DFT results

BiHfCaSrO6 in No. 216
functional: PET-OMat-S (machine-learned potential)
remark: without LO-TO splitting
highest-frequency Γ mode without LO–TO splitting: 786 cm-1

MnFePd6 in Fm-3m, on the lattice of MnFeNi6
functional: AM05
average DOS within approximately ±0.2 eV of the Fermi level: 0.771 states/eV per atom
spin polarisation in the vicinity of the Fermi level: -1.09 %
largest local magnetic moment (spin contribution): 3.287 Bohr magnetons

SnTiTe4, nanosheet
functional: hybrid DFT (HSE06)
remark: doubtful: this k-mesh is coarse for a metal
E_vac − EF: 5.26 eV

ordered Ge0.5Si4.5C in No. 6
functional: PBE+D3
average DOS within approximately ±0.4 eV of the Fermi level: 0.086 states/eV per atom

KScSn2O6 in Pmm2, -1.5% biaxial strain in the (010) plane
functional: DFT-PBE
calculated E_gap: 1.57 eV

Tl2SbBi in No. 115, in the In2SbBi lattice
functional: DFT-PBEsol
average DOS within approximately ±0.2 eV of the Fermi level: 0.152 states/eV per atom
⟨vF⟩: 6.069 10⁵ m/s

Co3Pd in No. 47
functional: PET-OMat-S (machine-learned potential)
lowest zone-center optical phonon frequency (negative if imaginary): 116.2 cm-1

zinc-blende GaN in No. 216
functional: DFT-PBE
hole effective mass mh* harmonically averaged over directions: 0.336 m₀
experiment: GaN (phase not stated): hole mass 0.6 m_e (4 K)

Na3SbO4 in P-43n, -1% biaxial strain in the (111) plane
functional: HSE06@PBE
calculated E_gap: 4.09 eV

BN in No. 42, -2% [001] uniaxial strain
functional: rev-vdW-DF2
maximum first-shell N–neighbour separation r_max: 1.444 Å
mean strain normal to the load axis: 0.012 %

ordered Sn0.375Si0.625 in No. 160
functional: DFT-PBE
remark: doubtful
average DOS within approximately ±0.2 eV of the Fermi level: 0.023 states/eV per atom

SnCoNa2O4 in No. 12
functional: DFT-PBE
calculated E_gap: 0.34 eV